We ran r2SCAN on Zr substituting for Ca in CaF2 (space group Fm-3m) (1 in 8) and found that its net μ$_{spin}$ per cell is 2 μB.
When SbInO3 (space group R3c) is calculated with HSE12s, the theoretical bandgap is 4.43 eV.
We ran r2SCAN on F$_{\mathrm{i}}$[0] in orthorhombic rubidium beryllium chloride RbBeCl$_{3}$ (space group #36) (30-atom cell) and found that its max. displacement of host atoms is 1.382 Å.
We ran HSE06 on rhombohedral MgRh$_{2}$Bi$_{4}$ intermetallic (space group #166) and found that its theoretical bandgap is 0.00 eV.
When the (10$\bar{1}$0) face of hexagonal IrGa$_{2}$ intermetallic (space group #189) (12.3 Å film) is calculated with HSE06 (remark: doubtful: it includes the strain energy of another functional's geometry), the surface energy per unit area is 1.48 J/m2.
When the (100) surface of YScGa (space group P4/nmm) (10.6 Å film) is calculated with PET-MAD-S 1.6 (machine-learned potential), the surface energy per unit area is 1.31 J/m2.
We ran HSE06 on trigonal francium silver sulfide FrAg$_{3}$S$_{2}$ (space group #164) and found that its theoretical widest gap in the density of states around E$_{F}$ is 3.006 eV and its theoretical highest occupied to lowest unoccupied eigenvalue gap is 3.006 eV.
We ran PBEsol on the (11$\bar{2}$0) face of trigonal Ag$_{4}$CuIn$_{3}$ intermetallic (space group #156) (6.1 Å film) and found that its workfunction is 4.23 eV.
We ran HSE06 on W$_{\mathrm{As}}$ in orthorhombic Cu$_{3}$AsS$_{2}$Se$_{2}$ (space group #42) (1 in 4) (remark: doubtful: a missing or small moment may come from starting with too little spin, or none) and found that its ΔE$_{sub}$ is -0.01 eV.
When the (11$\bar{2}$0) face of rhombohedral Sn$_{2}$Pb$_{3}$S$_{2}$Se$_{3}$ (space group #160) (8.4 Å film) is calculated with HSE06 (remark: doubtful: the cells may differ in a second way, such as a distortion that only some of them made, so their differences needn't come from the stated change), the ionization potential is 4.77 eV.
We ran r2SCAN on V$_{\mathrm{Si}}$[0] in tetragonal zirconium palladium silicide ZrPd$_{2}$Si$_{2}$ (space group #139) (25-atom cell) and found that its mean density of states in a window of roughly ±0.4 eV centred on E$_{F}$ is 0.507 states/eV per atom.
When a neutral O interstitial in LaIrZn11 (space group P-1) (26-atom cell) is calculated with HSE12, the mean density of states in a window of roughly ±0.4 eV centred on E$_{F}$ is 0.264 states/eV per atom.
We ran r2SCAN on the (100) surface of HfSe (space group I41md) (10.6 Å film) and found that its ionization potential is 4.17 eV.
When Br$_{\mathrm{Si}}$ in hexagonal moly disilicide (1 in 18) is calculated with r2SCAN, the ΔE$_{sub}$ is 5.49 eV.
We ran HISS on triclinic ordered Zn$_{2}$MgIn$_{0.5}$Ga$_{0.5}$ (space group #2) and found that its theoretical bandgap is 0.00 eV.
When the (0 1 0) face of orthorhombic ordered Hf$_{0.5}$Zr$_{1.5}$N (space group #38) (15.2 Å film) is calculated with HSE06, the theoretical bandgap is 0.00 eV.
When Ti2Pd2GaSb (space group I-42d) is calculated with HSE06, the theoretical minimum direct band gap is 0.856 eV and the directional harmonic mean hole mass ⟨1/m$_{h}$*⟩⁻¹ is 0.871 m_0.
We ran HSE06 on the (1 1 0) face of tetragonal ordered CoIn$_{0.2}$Al$_{0.8}$ (space group #123) (8.0 Å film) (remark: doubtful: it includes the strain energy of another functional's geometry) and found that its surface energy per unit area is 2.22 J/m2.
We ran r²SCAN+rVV10 on Mn$_{\mathrm{Mo}}$ (next to 6 Al and 8 Mo) in tetragonal Mo$_{4}$Al$_{3}$ intermetallic (space group #139) (1 in 20) and found that its mean density of states in a window of roughly ±0.4 eV centred on E$_{F}$ is 0.507 states/eV per atom.
We ran r²SCAN+rVV10 on V$_{\mathrm{Ir}}$[0] in tetragonal IrRuLa$_{2}$P$_{2}$O$_{2}$ (space group #115) (32-atom cell, from the pure elements) and found that its energy of formation is 2.10 eV.
We ran rev-vdW-DF2 on Al$_{\mathrm{Mg}}$ in orthorhombic MgHf$_{2}$In$_{3}$ intermetallic (space group #65) (1 in 6) (remark: doubtful: it includes the strain energy of another functional's geometry) and found that its ΔE$_{sub}$ is 0.04 eV.
We ran r²SCAN+rVV10 on an isolated sheet of rhombohedral tantalum chromium oxide Ta$_{2}$Cr$_{2}$O$_{11}$ (space group #166) (2 layers) and found that its EA is 6.48 eV.
When tetragonal Fe$_{4}$IrAl$_{5}$ intermetallic (space group #123) is calculated with MACE-MPA-0 (machine-learned potential), the minimum optical phonon frequency ω$_{min}$ at the Γ point (imaginary modes negative) is 81.32 cm^-1.
When NiAs-type SnIr (space group #194) is calculated with LDA, the mean density of states in a window of roughly ±0.4 eV centred on E$_{F}$ is 0.422 states/eV per atom.
When a (100) film of Fe2RhAu (about 8 Å thick ({110} on the underlying tetragonal axes), with Ag for the outermost Au) is calculated with vdW-DF-C09, the mean density of states in a window of roughly ±0.2 eV centred on E$_{F}$ is 0.975 states/eV per atom, the spin polarisation in the vicinity of the Fermi level is -52.20 % and the maximum atom-resolved spin moment is 3.055 μB.
We ran r²SCAN+rVV10 on an isolated sheet of monoclinic chromium gallium selenide CrGaSe$_{3}$ (space group #11) (1 layer) and found that its ionization potential is 5.77 eV.
We ran r²SCAN+rVV10+SOC on As substituting for Te in PtTe (space group R-3m) (1 in 14) (remark: doubtful: it includes the strain energy of another functional's geometry) and found that its ΔE$_{sub}$ is 0.40 eV.
We ran MEAM (force field) on trigonal PdNi intermetallic (space group #156) and found that its stiffness matrix element C44 is 51.30 GPa, its Poisson's ratio ν$_{H}$ in the Hill approximation is 0.345, its polycrystalline longitudinal sound velocity is 5.113 km s⁻¹, its polycrystalline shear wave velocity is 2.484 km s⁻¹ and its Debye temperature from elastic constants is 352.5 K.
We ran r2SCAN on Nb$_{\mathrm{Ti}}$ in hexagonal ordered Zr$_{0.5}$Ti$_{0.5}$B$_{2}$ (space group #191) (11.1% Nb) and found that its lattice parameter along the a axis is 3.100 Å, its length of lattice vector c is 6.798 Å, its mean distance between the dopant and its 12 nearest neighbours is 2.415 Å and its relative change in mean atomic volume is 0.413 %.
We ran r2SCAN on the (110) surface of SrGeN2 (space group I-42d) (8.0 Å film) and found that its EA is 2.04 eV.
When Zn$_{\mathrm{Mg}}$[0] in orthorhombic ordered Mg$_{0.4}$Hg$_{0.2}$Zn$_{0.4}$Te (space group #44) (30-atom cell) is calculated with HSE06, the mean outward relaxation of the nearest neighbours around the defect is -0.100 Å and the max. displacement of host atoms is 0.111 Å.
We ran WC on hexagonal Zr$_{6}$MnBi$_{2}$ intermetallic (space group #189) and found that its mean density of states in a window of roughly ±0.4 eV centred on E$_{F}$ is 0.956 states/eV per atom, its spin polarisation in the vicinity of the Fermi level is -0.08 % and its maximum atom-resolved spin moment is 0.777 μB.